Crystal & Space group & System & Theory & Remark & Result & observed \\
\hline
Sr$_{3}$Hf$_{3}$HO$_{8}$ & I4 & far pair & DFT-r2SCAN & doubtful: the cell's symmetry or starting geometry may have kept it from a lower structure & defect pairing energy (negative when pairing is favourable) -0.278 eV & - \\
YZr2N3 & I4/mmm & O substituting for N (next to 1 Y and 5 Zr), 1 in 15 & DFT-HSE06 & doubtful & energy of substitution -1.65 eV & - \\
Nb$_{5}$Ir$_{4}$Zn & P4/mmm & Ta-on-Nb substitution (site 2 of 3), 1 in 20 & r²SCAN+SOC & - & density of electronic states g(E) within roughly 0.4 eV on either side of the Fermi level 0.781 states/eV per atom & - \\
Ga$_{2}$S$_{2}$Te & I4$_{1}$md & Cu-on-Ga substitution, 1 in 16 & DD-RSH-CAM & doubtful & calculated largest gap near E$_{F}$ 1.867 eV & - \\
PtCuAl$_{4}$ & C2/m & - & TM & doubtful: it includes the strain energy of another functional's geometry & E$_{f}$ -0.40 eV/atom & - \\
CsMgI3 & P63/mmc & (10-10) surface, 14.1 Å film & DFT-HSE06 & - & calculated min. direct gap 4.471 eV & bulk CsMgI3 (CsNiCl3 type, P63/mmc): band gap 4.8 eV (approximate value) \\
(100)-oriented Ni$_{2}$CuAl surface & I4/mmm & 7.4 Å film & DFT-HSE06 & doubtful: it includes the strain energy of another functional's geometry & surface energy per unit area 2.06 J/m² & - \\
Hf$_{4}$RhCu & P4/mmm & neutral Rh-on-Hf antisite defect (next to 9 Hf and 4 Rh), 24-atom cell, from the pure elements & MACE-MPA-0 (machine-learned potential) & - & E$_{f}$ -0.09 eV & - \\